Na3Pa3UN8 [R-3m] | r2SCAN shifted to the HSE06 gap | absorption threshold for vertical transitions at α = 1 μm⁻¹: 3.59 eV | computed absorption onset energy minus bandgap: 0.34 eV | absorption threshold for vertical transitions at α = 10 μm⁻¹: 4.00 eV | α at 589 nm (direct transitions only): 0.00 per μm | ideal solar cell efficiency η (thickness L = 0.5 μm, direct absorption): 1.0 %
monoclinic CaF₁₀Te₂ [#15] | r2SCAN+rVV10 shifted to the HSE06 gap | absorption threshold for vertical transitions at α = 1 μm⁻¹: 6.94 eV | computed absorption onset energy minus bandgap: 0.17 eV | absorption threshold for vertical transitions at α = 10 μm⁻¹: 7.03 eV | α at 589 nm (direct transitions only): 0.00 per μm | ideal solar cell efficiency η (thickness L = 0.5 μm, direct absorption): 0.0 %
C8H8O3S [P21/c] | r2SCAN+rVV10 shifted to the HSE06 gap | absorption threshold for vertical transitions at α = 1 μm⁻¹: 4.17 eV | computed absorption onset energy minus bandgap: 0.05 eV | absorption threshold for vertical transitions at α = 10 μm⁻¹: 4.51 eV | α at 589 nm (direct transitions only): 0.00 per μm | ideal solar cell efficiency η (thickness L = 0.5 μm, direct absorption): 0.0 %
triclinic K₂Mg(H₂P₂O₇)₂·2H₂O [#2] | r2SCAN shifted to the HSE06 gap | absorption threshold for vertical transitions at α = 1 μm⁻¹: 8.22 eV | computed absorption onset energy minus bandgap: 0.86 eV | absorption threshold for vertical transitions at α = 10 μm⁻¹: 9.19 eV | α at 589 nm (direct transitions only): 0.00 per μm | ideal solar cell efficiency η (thickness L = 0.5 μm, direct absorption): 0.0 %